rVV10 predicts that KEuGeS4 (P21) has a Eu spin moment of 6.36 Bohr magnetons.
r2SCAN gives EuMnO3 (Pnma) a Eu spin moment of 6.28 Bohr magnetons.
revPBE+D3 gives KEuPSe$_{4}$ (P2$_{1}$/m) a Eu spin moment of 6.75 Bohr magnetons.
BLYP gives double perovskite Ba$_{2}$EuSbO$_{6}$ a Eu spin moment of 5.96 Bohr magnetons.
PBEsol gives europium hexaboride (Pm-3m) a Eu spin moment of 6.61 Bohr magnetons.
revPBE+D3 predicts that Eu2ZnGe2OS6 (P-421m) has a Eu spin moment of 6.71 Bohr magnetons.
B3LYP predicts that EuIn$_{2}$As$_{2}$ (P6$_{3}$/mmc) has a Eu spin moment of 6.93 Bohr magnetons.
vdW-DF-cx gives EuTiO3 (Pm-3m) a Eu spin moment of 6.60 Bohr magnetons.
BLYP predicts that Eu$_{3}$In$_{2}$P$_{4}$ (Pnnm) has a Eu spin moment of 6.79 Bohr magnetons.
rVV10 gives EuVO4 (I41/amd) a Eu spin moment of 5.99 Bohr magnetons.
r2SCAN+rVV10 predicts that EuF3 (Pnma) has a Eu spin moment of 5.90 Bohr magnetons.
vdW-DF-cx predicts that rocksalt europium selenide has a Eu spin moment of 6.74 Bohr magnetons. Experiment gives it an ordered moment of 6.96 μB (NaCl type, for Eu, extrapolated to 0 K).